Computed values

Ba4SiAs4 in P-43n by r2SCAN+rVV10 => shear modulus 22 GPa, Young's modulus 57 GPa